PET-OMAD-S (machine-learned potential) predicts that Y4Ge2N [I4/mmm] has a cell volume per atom of 22.1 A^3/atom.
DFT-HSE06 gives In2AsSb [C2/m] a cell volume per atom of 25.4 A^3/atom.
DFT-PBEsol predicts that MgLu2Al7 [P-4m2] has a theoretical band gap of 0.00 eV.
DFT-r2SCAN gives SrMgZnGa2 [I-4m2] a cell parameter a of 4.410 Å, a lattice parameter c of 11.26 Å, a ρ_calc of 4.804 g/cm³ and a nearest-neighbor distance averaged over all atoms of 2.763 Å.